Computed values

β-Si3N4(0001) with 6.0 NH2 and 6.0 NH per nm², reaction N-H* + SiMe3(OMe) → N-SiMe3* + MeOH (first ligand exchange), 1.50 nm² cell; r2SCAN+rVV10; Bader charge of the reacting N atom at the transition state -1.78 e; Bader charge of the reacting H atom at the transition state 0.47 e; Bader charge of the reacting Si atom at the transition state 2.98 e; Bader charge of the reacting O atom at the transition state -1.25 e
Ta (space group Im-3m), jump of one solute Cu atom into a neighboring Ta vacancy, 2.86 Å jump with fractional vector 0.5, 0.5, 0.5; PBEsol + a wind-force scattering model (remark: the same calculation in r2SCAN missed its lab check; its sign is often wrong in transition metals); electron-wind coefficient K, the wind's effective charge times the resistivity (negative if pushed along the electron flow) (current along the jump) 55 μΩ cm
clean TiN(100) surface after uptake of 8.4 O atoms/nm², reaction 1/2 O2(g) → O(surface), 0.71 nm² cell; rev-vdW-DF2//r2SCAN+rVV10 (remark: not checked against measurements; a rebuilt layer, which a real surface needn't reach; the slab may be too thin); mean reaction energy (from zero up to this coverage) -3.13 eV; mean reaction energy (from 5.6 per nm² up to this coverage) -3.15 eV
tetragonal P42/nmc ZrO2 with Mg substituting 6.25% of the cation sites and charge-compensating vacancies on 3.12% of the O sites, stress-free, one quasi-random Zr30Mg2O62 cell; PBEsol (remark: the same calculation in r2SCAN+rVV10 missed its lab check); energy relative to the polar Pca21 phase -14.6 meV per formula unit
surface-bound CH3CHCH2 on IrSi (011) in the b < a < c axis setting, Si-terminated; detailed balance with unit sticking on optB88-vdW//rev-vdW-DF2 (remark: the same calculation in rev-vdW-DF2 missed its lab check on binding energies); log10 of the desorption rate constant in s⁻¹ (200 °C) 7.0; log10 of the desorption rate constant in s⁻¹ (300 °C) 8.9; log10 of the desorption rate constant in s⁻¹ (400 °C) 10.2
Ti (space group P63/mmc), Si migration by the vacancy mechanism, on Ti's site, paired with a vacancy of Ti; PBEsol on r2SCAN geometries (remark: the same calculation in r2SCAN missed its lab check on differences between solutes); activation energy of diffusion with equilibrium vacancies 3.29 eV; activation energy of diffusion at a fixed vacancy concentration 1.07 eV
second intermediate in the aqueous cleavage of the Si-O bond of Si(NHSiH3)2(OH)-OSiH3 (a cluster model of silicon oxynitride) by acid hydrolysis with H3O⁺, 3 further explicit waters, etchant at 1 mol/L, associative path; at this point: adduct; ωB97M-V/SMD//B3LYP-D4; Si-O Wiberg bond order (bond to the leaving group) 0.67; intrinsic atomic orbital charge on the central Si 1.83 e; intrinsic atomic orbital charge on the leaving O -1.02 e
crystalline germanium (Fd-3m) doped to 1.4×10²¹ cm⁻³ with substitutional tin (3.12 atomic percent), periodic array of neutral dopants, at the undoped r2SCAN lattice, no spin-orbit coupling, conduction band edge taken at L; r2SCAN (remark: not checked against measurements); shift of the valence band edge on doping (aligned at the host's cores) 0.039 eV; spectral weight kept by the valence band edge 98 %; share of the valence band edge on Sn 4.6 %; shift of the conduction band edge on doping (aligned at the host's cores) 0.038 eV; spectral weight kept by the conduction band edge 97 %; share of the conduction band edge on Sn 2.3 %
m-HfO2, Mn substituting for Hf, charge +2, spin 5/2, about C1 symmetry, nucleus: O with 1 Mn at 2.05 Å and 2 Hf at 2.29 to 2.39 Å, 2.05 Å from the atom with the most spin; PBEsol on HSE06 geometries; isotropic ¹⁷O hyperfine coupling a -4.78 MHz; axial ¹⁷O hyperfine coupling b (A∥ = a + 2b) -13.8 MHz; quadrupole coupling eQVzz/h of ¹⁷O -4.56 MHz; net spin on the atom (in its Voronoi cell) 0.596 electrons
non-crystalline Al2O3 with 7.2 surface OH groups per square nanometer, phenylphosphonic acid adsorbed, 1.11 nm² cell; transition-state theory on r2SCAN+rVV10 (remark: not checked against measurements; includes a surface proton's move; one patch of a glass that a learned potential made; the slab has a lower form); Arrhenius activation energy of molecular desorption (250 °C) 2.53 eV; log10 of the prefactor of molecular desorption in s⁻¹ (250 °C) 20.5; log10 of the rate constant of molecular desorption in s⁻¹ (150 °C) -9.6; log10 of the rate constant of molecular desorption in s⁻¹ (250 °C) -3.8; log10 of the rate constant of molecular desorption in s⁻¹ (350 °C) 0.1; log10 of the rate constant of molecular desorption in s⁻¹ (450 °C) 2.9
amorphous multicomponent oxide with In, Ga and Zn cations in a mole ratio of 10:1:1, In atom (bonded to 6 O; 3.31 Å from the defect) at an O vacancy (charge +2; the missing O was bonded to 4 In; nearest metals In at 2.1 Å, In at 2.3 Å, In at 2.7 Å, In at 2.9 Å and In at 3.2 Å); HSE06 on r2SCAN geometries (remark: such values missed their lab check, which had only other elements; a learned potential made the glass; the sign means little, as η is near 1); quadrupole coupling C_Q of ¹¹⁵In 77 MHz
freestanding (001)-oriented Hf0.5Zr0.5O2 thin film 6 cation layers thick, cut from the ferroelectric orthorhombic Pca2_1 phase, polar axis c, Hf and Zr in alternate planes, 1×2 cell, with 2 × (OH⁻ added on the positive face and H⁺ added on the negative face), doped with 1 Sr for Hf and 1 O vacancy per 53 Å² cell, dopants in the outermost cation layer at the polarization's negative face; r2SCAN+rVV10 (remark: not checked against measurements; sensitive to the arrangement of H); change on doping in the vacuum-level step (polarization's positive face minus polarization's negative face) -0.75 eV
NTi2 (space group P42/mnm), Ru substituting for Ti, rich limits set by the pure elements or spontaneous vacancies, ignoring other compounds; optB86b-vdW on r2SCAN geometries (remark: not checked against measurements); solution energy (Ti-rich, Ru from bulk Ru) 1.91 eV; solution energy (N-rich, Ru from bulk Ru) -0.27 eV
gas-phase reaction Ru(C2H5)Cp(CO) + SiH3NHSiH3 → RuH(N(SiH3)2)(C2H5)Cp(CO), second reactant: a molecular model of an imide bridge; surface modeled: silicon nitride; ωB97X-D3(BJ) (remark: a species has a lower, rearranged form); H-N distance (broken bond, in the product) 2.24 Å; H-N Mayer bond order (broken bond, in the product) 0.00; Ru-H distance (new bond in the product) 1.57 Å; Ru-H Mayer bond order (new bond in the product) 0.79; Ru-N distance (new bond in the product) 2.11 Å; Ru-N Mayer bond order (new bond in the product) 0.57
an N dangling bond (backed by two Si) near the interface of Si3N4 on the polar faces of GaN, 1.8 Å into the amorphous Si3N4 from interface 2, the N face, (000-1), of GaN against Si3N4, total charge +1, reaction: among the atoms of N-H + H on an anion, a step that breaks N-H, N-Si and N-H and forms N-H, N-Si and N-H; HISS (remark: one path at one site in one model; not checked against measurements); energy of the initial state relative to the neutral dangling bond alone, H2 in the gas and a hole at the valence edge of GaN -5.47 eV; energy of the final state relative to the neutral dangling bond alone, H2 in the gas and a hole at the valence edge of GaN -6.25 eV
Nb grown pseudomorphically on monolayer WS2; rev-vdW-DF2 (remark: the same calculation in r2SCAN+rVV10 missed its lab check on wetting); energy per atom to add monolayer 1 from the unstrained bulk metal (negative if it wets) 1.90 eV; energy per atom to add monolayer 2 from the unstrained bulk metal -0.09 eV; energy per atom to add monolayer 3 from the unstrained bulk metal 0.03 eV; change in surface energy from the first monolayer, against the bulk metal 3.50 J/m²
bare m-WO3(001) surface, ordered monolayer of the sulfonic acid C4H10O3S (R-SO3H → RSO3* + H*, R = butyl, H* on a surface anion), 1.84 molecules per nm², 1 per cell; rev-vdW-DF2 (remark: this kind of calculation missed its lab check; such tilts were far too large; protons moved, so the layer isn't quite the equation's product); tilt of the tails from the surface normal 94 degrees
parallel bilayer of CdI2-type PbCl2 on InSe in AbbA BcA stacking, sites lettered from the bottom, anions in capitals, strained to a common lattice; optB86b-vdW (remark: not checked against measurements; sensitive to the choice of valence shells); interlayer spacing between the facing atomic planes 2.975 Å
an isolated pair of neutral H and La atoms, lowest electronic state found, relative to the separate atoms; scalar-relativistic PBE0 (remark: not checked against measurements); interaction energy (0.6 Å apart) 88.21 eV; interaction energy (0.7 Å apart) 54.45 eV; interaction energy (0.8 Å apart) 33.74 eV; interaction energy (0.9 Å apart) 20.89 eV; interaction energy (1 Å apart) 12.78 eV; interaction energy (1.1 Å apart) 7.567 eV
InGaZnO4 (amorphous), O atom (bonded to 2 In and 2 Zn at 2.00 to 2.18 Å), defect-free, quenched sample 7; LAK on r2SCAN geometries (remark: such values missed their lab check; a learned potential made the glass; the sign means little, as η is near 1); quadrupole coupling C_Q of ¹⁷O 3.29 MHz
gaseous SnHF2⁻, singlet, anion of: difluorohydridotin; ωB97X-D3(BJ); Hirshfeld charge on the Sn atom 0.03 e; Hirshfeld charge on the H atom -0.20 e; Hirshfeld charge on each F atom -0.41 e
gaseous WSF2, name: difluorosulfidotungsten; ωB97M-V//ωB97X-D3(BJ); electronic energy of the triplet relative to the singlet 0.28 eV
amorphous multicomponent oxide with In, Ga and Zn cations in a mole ratio of 2:1:2, O atom (bonded to 2 In, 1 Ga and 1 Zn; 4.00 Å from the defect) at interstitial H (charge +1; as a hydroxyl; nearest metals In at 2.6 Å, In at 2.7 Å, Zn at 2.7 Å, Zn at 2.8 Å and Zn at 3.0 Å); LAK on r2SCAN geometries (remark: such values missed their lab check; a learned potential made the glass; the sign means little, as η is near 1); quadrupole coupling C_Q of ¹⁷O 1.08 MHz
inward hopping of F at the Al (111) facet, 2.0 F atoms/nm², from its most stable site up to 2.15 Å deep to that 2.15 to 4.3 Å deep; rev-vdW-DF2 + harmonic transition-state theory (remark: not checked against measurements); log10 of the rate constant in s⁻¹ (200 °C) 5.1; log10 of the rate constant in s⁻¹ (300 °C) 6.4; log10 of the rate constant in s⁻¹ (400 °C) 7.3